## gas-phase dissociative electron attachment e⁻ + Hf(NMe2)3(NSi2H6) → Hf(NMe2)3⁻ + NSi2H6
ωB97M-V//ωB97X-D3(BJ) results
remark: not checked against measurements
thermochemical threshold at 0 K: 5.09 eV

## short-circuited Pt(111)/wurtzite Al0.67Sc0.33N(0001)/Pt(111) capacitor, 8 cation planes, ordered alloy with zigzag minority-cation chains, fcc Pt in-plane strained to the film, abrupt interfaces and one domain, all top-interface cations of the film replaced by Ga, polarization pointing into the film from the top interface
r²SCAN+rVV10 results
remark: not checked against measurements
ratio of the out-of-plane polarization in the middle of the film to that of the bulk: 103 %

## an O vacancy near the interface of Al2O3 on GaN(0001), 1.1 Å into the amorphous Al2O3 from interface 2, the N face, (000-1), of GaN against Al2O3, total charge +2, reaction: among the atoms of H in the O vacancy + H on a nearby anion, a step that breaks N-H, Al-H, Al-O, Al-H and Al-O and forms N-Al, Al-H, Al-H and O-H
r²SCAN results
remark: one path at one site in one model; not checked against measurements
reaction energy (negative = exothermic): -0.15 eV

## bare Rh(111), C atom (bonded to 3 C and Ru) of intact adsorbed Ru(EtCp)2, coverage 1.01 per nm²
r²SCAN ΔSCF on r²SCAN+rVV10 geometries results
remark: not checked against measurements; partly dissociated, with a bond stretched by over 18%; a charge-transfer final state, so the main line may lie higher
core-level C 1s binding-energy shift (relative to C bonded to 3 C and Ru in gaseous Ru(EtCp)2, after adding the adsorbate-free surface's work function): -0.12 eV
final-state (screening) part of the C 1s shift (relative to C bonded to 3 C and Ru in gaseous Ru(EtCp)2, after adding the adsorbate-free surface's work function): -2.22 eV

## a-Ga2O3, O atom (bonded to 3 Ga; 3.97 Å from the defect) (the higher in coupling of 2 such) at interstitial H (charge -1; as a hydroxyl; nearest metals Ga at 2.4 Å, Ga at 2.6 Å, Ga at 2.6 Å, Ga at 2.7 Å and Ga at 2.8 Å)
HSE06 on r²SCAN geometries results
remark: such values missed their lab check; a learned potential made the glass; metals trap two of the electrons; includes a lasting rearrangement of the glass
nuclear quadrupole coupling constant C_Q of ¹⁷O: 5.14 MHz

## monoclinic zirconia, defect pair of nitrogen on the oxygen site and aluminum on the zirconium site (NO–AlZr), net charge +1, electron spin 1/2, host O site with 3 bonds to Zr averaging 2.09 Å, symmetry close to C1
r²SCAN on HSE06 geometries results
remark: this charge is never the stable one
total spin population on the Al atoms: 0.00 electrons
total spin population on the N atoms: 0.78 electrons
total spin population on the O atoms: 0.22 electrons
total spin population on the Zr atoms: 0.00 electrons

## Si_Hf at the 180° domain wall on (010) in polar orthorhombic HfO2 (space group Pca2_1), with the tetragonal pattern reversed and the polar layers in register, which is locally Pbca, at -2% biaxial strain across the polar axis, charge 0, defect at (0, 0, 0) of the non-polar parent's cell, one defect per 52 Å² of wall, wall moving with oxygen crossing the cation plane
r²SCAN on r²SCAN+rVV10 geometries results
remark: not checked against measurements
Eb of the pristine domain wall (same wall area): 0.758 eV

## monoclinic (P21/c) HfO2 with Gd on 6.25% of the cation sites and compensating vacancies on 1.56% of the O sites, clamped to the polar phase's (111) plane at +2% biaxial strain, in its own lowest orientation, one quasi-random Hf30Gd2O63 cell
LDA results
remark: not checked against measurements
film energy relative to the polar orthorhombic phase (Pca2_1) film: -0.5 meV per formula unit

## CH3OH* → CH2OH* + H* on Mo(110) already carrying 8.9 × 10¹⁴ Cl adatoms/cm², 1.12 nm² surface supercell
rev-vdW-DF2 results
remark: this method missed its lab check on clean surfaces' barriers; the layer rearranges into a higher form than its reference, and a lower one may exist
activation energy from the adsorbed reactant: 1.52 eV
transition-state energy relative to the separately adsorbed products: 0.52 eV
Ea,app (from the gas-phase reactant): 1.32 eV

## amorphous Ga-Zn oxide (Ga:Zn = 1:2), O atom (bonded to 2 Ga and 2 Zn; 2.91 Å from the defect) at an O vacancy holding two H (charge +2; as one H on metal and a hydroxyl; the missing O was bonded to 2 Ga and 1 Zn; nearest metals Ga at 1.9 Å, Ga at 1.9 Å, Ga at 2.9 Å, Zn at 3.0 Å and Zn at 3.3 Å)
HSE06 on r²SCAN geometries results
remark: such values missed their lab check; a learned potential made the glass
nuclear quadrupole coupling constant C_Q of ¹⁷O: 2.67 MHz

## rutile GeO2 (P42/mnm), Ga on Ge's site next to Ga on Ge's site, charge 0, spin 1, about Cs symmetry, nucleus: O with 3 Ge at 1.89 to 1.90 Å, 2.61 Å from the atom with the most spin, mean of 2 alike
HSE results
isotropic part of the ¹⁷O hyperfine tensor: -2.38 MHz
A_dip(¹⁷O) (A∥ = A_iso + 2A_dip): -2.83 MHz
e²qQ/h for ¹⁷O: 7.76 MHz
asymmetry parameter of the electric-field-gradient (EFG) tensor: 0.15
net unpaired spin inside the atomic Voronoi polyhedron: 0.029 electrons
s-projected spin magnetization within the atom's PAW sphere: 0.001 electrons

## In-Ga-O in the amorphous phase (In:Ga at. ratio 1:1), O atom (neighbours Ga at 1.82 Å (which has 4 O), Ga at 2.05 Å (5 O), In at 2.19 Å (5 O); 2.48 Å from the defect) at an O vacancy with one H 3.3 Å away (charge -1; as H on metal; the missing O was bonded to 1 In and 2 Ga; the metals nearest to the vacant site are In at 1.5 Å, Ga at 1.7 Å, Ga at 2.7 Å, Ga at 3.5 Å and In at 3.7 Å)
r²SCAN results
remark: such values missed their lab check; a learned potential made the glass; metals trap two of the electrons, and in HSE06 such forms are almost never as stable as charge +1
nuclear quadrupole coupling constant C_Q of ¹⁷O: 5.76 MHz
EFG tensor asymmetry: 0.09

## amorphous SiO2 with 4.1 OH groups/nm², P atom (in ClOP; bonded to O and Cl, and to 2 O of the surface) of the adsorbed product of the step O-H* + O-POCl2* → (O)2POCl* + HCl (earlier: POCl3 binds at O-H and loses Cl as HCl), θ = 0.69 nm⁻²
r²SCAN ΔSCF on r²SCAN+rVV10 geometries results
remark: not checked against measurements; one small patch, and a learned potential made the glass; the surface is metastable, as it has a lower form; the product may have lower forms
ΔEb(P 2p3/2) relative to the P site with bonds to O and 3 Cl in an isolated POCl3 molecule: -0.27 eV
ΔEB^IS(P 2p3/2) with respect to P bound to O and 3 Cl in gaseous POCl3: 0.16 eV
final-state (screening) contribution to the P 2p3/2 binding-energy shift relative to P bonded to O and 3 Cl in gaseous POCl3: -0.43 eV

## a-InGaZnO (In:Ga:Zn = 1:3:6), Zn atom (bonded to 4 O; 3.85 Å from the defect) at an O vacancy holding two H (charge +2; as one H on metal and a hydroxyl; the missing O was bonded to 2 Ga and 1 Zn; nearest metals Ga at 1.8 Å, Ga at 1.9 Å, Zn at 2.6 Å, Zn at 3.2 Å and Ga at 3.4 Å)
r²SCAN results
remark: not checked against measurements; a learned potential made the glass; without the cell's charged background, about 0.2 eV higher per unit of positive charge; with the core hole its sign may differ
ΔEB(Zn 1s, initial state) with respect to the pristine-film Zn average: 0.09 eV
Zn 1s binding energy shift without final-state effects, relative to the same atom in the absence of the defect: 0.02 eV

## BaZrO3 (perovskite, 8 f.u. cell, 1 La in place of Ba, 1 N in place of O), most stable configuration found, fully relaxed cell, C2 symmetry
r²SCAN+rVV10 results
remark: not checked against measurements
average distance from Ba to its bonded neighbors: 2.920 angstrom
smallest nearest-neighbor distance around Ba: 2.696 angstrom
effective coordination number (ECoN) of Ba: 10.9
largest deviation of Ba from its ideal lattice site: 0.04 angstrom
average distance from La to its bonded neighbors: 2.728 angstrom
smallest nearest-neighbor distance around La: 2.399 angstrom

## a-InGaZnO (In:Ga:Zn = 3:2:1), In atom (with a share of the trapped electrons; neighbours O at 2.09, 2.13 and 2.20 Å; nearest metal In at 2.93 Å; 4.35 Å from the defect) at an O vacancy holding one H (charge -1; as H on metal; the missing O was bonded to 2 In and 1 Ga; nearest metals Ga at 1.9 Å, In at 2.3 Å, In at 2.3 Å, In at 3.3 Å and In at 3.5 Å)
HSE06 ΔSCF on r²SCAN geometries results
remark: not checked against measurements; a learned potential made the glass; it may ionize in a larger cell; metals trap two of the electrons, and in HSE06 such forms are almost never as stable as charge +1; without the cell's charged background, about 0.2 eV higher per unit of positive charge
In 3d core-level shift (CLS) from the mean In binding energy in the pristine film: -0.86 eV

## SiGe (F-43m) with Be on 6.25% of the Ge sites (1.5×10²¹ cm⁻³), ordered alloy, periodic array of neutral dopants, at the undoped r2SCAN lattice, no spin-orbit coupling
r²SCAN results
remark: not checked against measurements
distance of EF below the VB edge (undoped host, equal number of holes, jellium countercharge): 0.668 eV

## ferroelectric orthorhombic hafnium oxide, defect pair of strontium on the hafnium site and nitrogen on the oxygen site (SrHf–NO), charge +2, at a 3-fold site of O, C1 symmetry, local vibrational mode: the highest of 2
r²SCAN results
remark: its lab check passed, but had no case like this
ν_harm: 1120 1/cm
ν̃_harm (¹⁴N → ¹⁵N at the defect's N): 1098 1/cm
harmonic LVM frequency with one ¹⁶O located 1.35 Å from the defect N replaced by ¹⁸O: 1102 1/cm

## polar orthorhombic (Pca21) Hf0.5Zr0.5O2 with Ga on 12.5% of the cation sites and compensating vacancies on 3.12% of the O sites, (111) film at +2% biaxial strain, one quasi-random Hf14Zr14Ga4O62 cell, uniform polarization reversal with oxygen crossing the cation planes, through Pbcm
HSE06 on r²SCAN+rVV10 geometries results
remark: not checked against measurements; the polar phase is strongly distorted; includes an atom's hop to another site
polarization switching barrier: 161.8 meV per formula unit

## the sublimation 1/2 Ta2(C3H9NSi)2(NMe2)6(s) → TaC9H27N4Si(g) (C3H9NSi has SMILES C[Si](C)(C)[N-2]), molecular crystal, space group P-1, 6 formula units per primitive cell
r²SCAN+rVV10//rev-vdW-DF2 results
remark: the same calculation in rev-vdW-DF2 missed its lab check on differences between like compounds
electronic energy change on sublimation (no vibrational terms): 143.6 kJ/mol
latent heat of sublimation at 298 K, estimated by subtracting 2RT from the static energy: 138.6 kJ/mol

## SiH2Br2* → SiHBr2* + H* on W(110)
rev-vdW-DF2 results
remark: not checked against measurements
ΔrE for separately adsorbed species: -0.31 eV

## nitrogen dangling bond with two Si neighbours and one Ga neighbour plus an added F atom, near the interface of Si3N4 grown on the polar faces of GaN, interface 1 between GaN (Ga face, (0001)) and amorphous Si3N4, 1.1 Å into the Si3N4
r²SCAN results
remark: one site in one model; the site was built around H, so may be tight; a lower structure may be missing; the passivant doesn't stay bonded at the defect; the defect moves or rebonds away from this site; not checked against measurements
E_pass (vs. F2 molecules, EF at GaN midgap, exothermic if negative): -1.68 eV
passivation energy using HF, liberating 1/2 H2, negative when exothermic, with EF at gap centre of GaN: 1.14 eV

## a-InGaZnO (In:Ga:Zn = 2:1:2), H atom (neighbours Zn at 1.69 Å (which has 2 O), In at 1.84 Å (4 O); nearest O at 2.78 and 2.79 Å) at an O vacancy holding one H (charge 0; as H on metal; the missing O was bonded to 2 In and 1 Zn; nearest metals Zn at 1.8 Å, In at 2.2 Å, In at 2.3 Å, Zn at 2.9 Å and Ga at 3.5 Å)
LAK on r²SCAN geometries results
remark: a learned potential made the glass; it may ionize in a larger cell; this form is never the stable one in HSE06
s-projected atomic spin population (PAW sphere): 0.006 electrons

## oxidation in aqueous solution of the Si-Si bond in SiH(OH)-Si on an edge of a ten-silicon-atom cage capped with H, mimicking a (100) face, by H2O2 together with F⁻ ions, multi-step oxidation pathway, 3 extra explicit waters, 1 mol L⁻¹ pre-associated etchant
PBE0-D3(BJ)/SMD//B3LYP-D4 results
remark: this method missed its lab check; the change with temperature is unreliable
log₁₀(k_TST/s⁻¹) per bond (80 °C, [preassociated etchant] = 1 M): 2.1

## wurtzite GaN with Mg on 12.5% of the cation sites and W on 4.17% of the cation sites, stress-free, one quasi-random Ga40Mg6W2N48 cell
r²SCAN results
remark: the same calculation in r2SCAN+rVV10 missed its lab check
ordinary component of the high-frequency dielectric tensor, E ⊥ c: 5.55
extraordinary component of the high-frequency dielectric tensor, E ∥ c: 5.82

## Al/Ru-terminated RuAl(110) with adsorbed PF3
rev-vdW-DF2 results
remark: this method missed its lab check on binding energies
G_ads (harmonic), 10 Pa, 200 °C: -0.78 eV
G_ads (harmonic), 10 Pa, 300 °C: -0.53 eV
G_ads (harmonic), 10 Pa, 400 °C: -0.28 eV

## β-Si3N4(0001) with 6.0 NH2 and 6.0 NH per nm², band of the scissor of NH2 bonded to Si (3 modes per cell) at the reacting site before the step N-H* + RuCp2 → N-Ru(C5H5)* + CpH, 1.5 nm² cell
HSE06-D3(BJ) results
remark: not checked against measurements
IIR per cell (E ⊥ surface): 96 km/mol

## short-circuited metal-ferroelectric-metal capacitor with (001)-oriented Pca21 Hf0.5Zr0.5O2 and RuAl(110) electrodes, thickness 8 cation planes, ordered alloy, CsCl-structured RuAl at the film's in-plane lattice, abrupt single-domain model, polarization from the cubic fluorite reference, 1/2 N per outermost cation added at the top interface, P pointing down, away from the top interface
PBEsol with a finer k-mesh on r²SCAN+rVV10 geometries results
remark: the same calculation in HSE06 missed its lab check
EC − EF at the interface that the polarisation points away from: 1.52 eV
electron Schottky barrier height with polarization pointing toward the interface: 1.45 eV
p-type SBH (polarization away from the interface): 2.53 eV
hole SBH at the interface on the head side of the polarization vector: 2.60 eV

## a-In2O3, In atom (neighbours O at 2.10, 2.14, 2.18, 2.27, 2.32 and 2.39 Å; nearest metal In at 3.15 Å; 2.4 Å from the defect) at interstitial H (charge +1; as a hydroxyl; nearest metals In at 2.4 Å, In at 2.7 Å, In at 2.8 Å, In at 2.9 Å and In at 3.7 Å)
HSE06 ΔSCF on r²SCAN geometries results
remark: not checked against measurements; a learned potential made the glass; without the cell's charged background, about 0.2 eV higher per unit of positive charge
In 3d core-level shift (CLS) from the mean In binding energy in the pristine film: 0.63 eV

## amorphous In-Ga-Zn oxide (In:Ga:Zn = 2:1:1), In atom (neighbours O at 2.06, 2.08, 2.12, 2.12 and 2.39 Å; nearest metal In at 3.10 Å; 2.15 Å from the defect) at an O vacancy (charge +2; the missing O was bonded to 3 In and 1 Ga; nearest metals In at 2.2 Å, In at 2.3 Å, Ga at 2.4 Å, In at 2.5 Å and In at 3.3 Å)
HSE06 on r²SCAN geometries results
remark: such values missed their lab check, which had only other elements; a learned potential made the glass; the sign means little, as η is near 1
¹¹⁵In NQCC (C_Q): 217 MHz
EFG tensor asymmetry: 0.96

## HfS2 (P-3m1) with Nb on 11.1% of the Hf sites (1.7×10²¹ cm⁻³), bulk layered crystal, periodic array of neutral dopants, at the undoped r2SCAN+rVV10 lattice, no spin-orbit coupling
TASK on r²SCAN+rVV10 geometries results
remark: not checked against measurements; its carriers are neither clearly free nor bound; the conduction band edge is ill-defined
energy shift upon doping of the lowest majority-spin level of the split conduction band minimum: -0.855 eV
spectral weight (lowest level of the split CB edge, majority spin): 41 %
shift ΔE of the second-lowest CBM-derived majority-spin level upon doping: -0.281 eV
percentage spectral weight of the second-lowest split CBM level, majority-spin channel: 8 %
change on doping of the energy of the third-lowest level split off the conduction band edge, majority-spin channel: 0.306 eV
spectral weight of the third-lowest CBM-derived level (majority spin): 48 %

## perovskite SrTiO3 with 2 Sr replaced by Pb in a supercell of 8 formula units, one special quasirandom structure, stress-free, symmetry Pm
r²SCAN+rVV10 results
remark: not checked against measurements
average distance from Pb to its bonded neighbors: 2.746 angstrom
smallest nearest-neighbor distance around Pb: 2.557 angstrom
effective coordination number (ECoN) of Pb: 10.8
largest deviation of Pb from its ideal lattice site: 0.23 angstrom
average distance from Sr to its bonded neighbors: 2.743 angstrom
smallest nearest-neighbor distance around Sr: 2.622 angstrom